Within PET-OMat-S (machine-learned potential), L12 FeNi3 (remark: doubtful: the cell and its end members may not have kept one structure) is found to have an alloy formation energy referenced to the Fm-3m phases of nickel and iron of -110.5 meV/atom.

L10 FeNi (P4/mmm, tetragonal) was studied in MEAM (force field) (remark: doubtful: the cell and its end members may not have kept one structure), where its alloy formation energy referenced to the Fm-3m phases of nickel and iron equals -83.61 meV/atom.